Computed values

Within TASK, antimony replacing tellurium (Sb_Te) in CaGeTe2 (space group R-3m, #166) (sublattice concentration 1/14) is found to have a calculated widest band gap in the vicinity of the Fermi level of 1.892 eV and a calculated energy gap between occupied and unoccupied states of 0.000 eV.

Mg2Cd3HgTe6 (space group P3m1, #156) was studied in DSH, where its calculated widest band gap in the vicinity of the Fermi level equals 1.642 eV and its calculated energy gap between occupied and unoccupied states equals 1.642 eV.